r2SCAN+U run on cesium nickel palladium fluoride (CsNiPdF5) (space group Imma, #74) (remark: without LO-TO splitting) finished: highest phonon wavenumber at q = 0 (without LO–TO splitting) = 555 cm⁻¹
r2SCAN meta-GGA run on BaGa2O3S (space group Imm2, #44) (remark: signs depend on the cell's orientation) finished: piezoelectric coefficient d15 = -0.2 pC/N, piezoelectric coefficient d24 = -4.7 pC/N, piezoelectric coefficient d31 = -3.2 pC/N, piezoelectric coefficient d32 = -1.0 pC/N, piezoelectric coefficient d33 = 3.3 pC/N
r2SCAN+rVV10 run on cesium potassium arsenide (Cs2KAs) (space group P63/mmc, #194) finished: rms vibrational amplitude of cesium in the c direction at 298 K = 0.172 angstrom, square root of the mean-square displacement (MSD) of Cs along an axis normal to c at 298 K = 0.200 angstrom, rms vibrational amplitude of potassium in the c direction at 298 K = 0.262 angstrom, square root of the mean-square displacement (MSD) of K along an axis normal to c at 298 K = 0.164 angstrom, rms vibrational amplitude of arsenic in the c direction at 298 K = 0.167 angstrom, square root of the mean-square displacement (MSD) of As along an axis normal to c at 298 K = 0.151 angstrom
r2SCAN+rVV10 run on calcium tin telluride (Ca5SnTe6) (space group C2/m, #12) finished: centroid of the Ca-projected phonon DOS = 157 cm⁻¹, centroid of the Sn-projected phonon DOS = 78 cm⁻¹, centroid of the Te-projected phonon DOS = 91 cm⁻¹
r2SCAN meta-GGA run on bismuth ruthenium selenide (BiRuSe) (space group P21/c, #14), for T = 600 K finished: median mean free path of heat-carrying phonons = 55 nm, median group velocity v_g of the heat carriers = 2.4 km/s, median lifetime of the phonons responsible for heat conduction = 20 ps
HSE06+SOC run on BaGe2P2 (space group P42mc), electrons finished: 300 K Seebeck coefficient when doped to 1e+18 carriers per cubic centimeter = -480 uV/K, 300 K Seebeck coefficient when doped to 1e+19 carriers per cubic centimeter = -287 uV/K, 300 K Seebeck coefficient when doped to 1e+20 carriers per cubic centimeter = -128 uV/K, 300 K Seebeck coefficient when doped to 1e+21 carriers per cubic centimeter = -25 uV/K
r2SCAN+rVV10 run on Co(CH4N2S)2(SCN)2 (space group P-1, #2) finished: centroid of the Co-projected phonon DOS = 153 cm⁻¹, centroid of the C-projected phonon DOS = 831 cm⁻¹, centroid of the N-projected phonon DOS = 633 cm⁻¹, centroid of the H-projected phonon DOS = 1685 cm⁻¹, centroid of the S-projected phonon DOS = 247 cm⁻¹
r2SCAN meta-GGA run on Ti-Ru-Ir-Al compound TiRuIrAl (space group F-43m, #216) (remark: signs depend on the cell's orientation) finished: piezoelectric coefficient d14 = -3.2 pC/N